Computed values

Crystal	Space group	System	Method	Remark	Result
chromium vanadium phosphide CrV3P4	Pm, No. 6	(001) plane strained biaxially by -2%	r2SCAN	doubtful: the average over energy may be far from the value at the Fermi level itself, and can even change the other way	DOS within ~0.2 eV of EF 0.508 states/eV per atom
intermetallic Mo3MnIr4	Cmmm, No. 65	in the V3MnIr4 lattice	r2SCAN	-	DOS within ~0.2 eV of EF 0.691 states/eV per atom; electron spin polarization in an energy window around EF -9.53 %; maximum atom-resolved spin moment 3.362 μB
HfMoNb	P3m1	-	LDA	-	DOS within ~0.2 eV of EF 1.047 states/eV per atom; avg. Fermi velocity vF 3.832 10⁵ m/s
WRu2Ni	P4/mmm	-	r2SCAN	-	DOS within ~0.2 eV of EF 0.534 states/eV per atom; avg. Fermi velocity vF 4.979 10⁵ m/s; Hill shear modulus 159.2 GPa; E_VRH 408.1 GPa; C11 476.4 GPa; C12 187.1 GPa
intermetallic Fe4Pd3	I4/mmm, No. 139	in the Fe4Co3 lattice	r2SCAN	-	DOS within ~0.2 eV of EF 0.745 states/eV per atom; electron spin polarization in an energy window around EF -65.32 %; maximum atom-resolved spin moment 3.071 μB
Ag3Ir2Co5	P3m1	-	PBEsol	-	DOS within ~0.2 eV of EF 0.989 states/eV per atom; electron spin polarization in an energy window around EF -22.51 %; maximum atom-resolved spin moment 1.708 μB
intermetallic Hf5CrCo4	P4/mmm, No. 123	-	HSE06	-	DOS within ~0.2 eV of EF 0.415 states/eV per atom; electron spin polarization in an energy window around EF -13.52 %; maximum atom-resolved spin moment 3.090 μB
intermetallic Ta5Ru	C2/m, No. 12	-1.5% (001) biaxial strain, out-of-plane dimension fixed	BEEF-vdW	-	DOS within ~0.2 eV of EF 0.693 states/eV per atom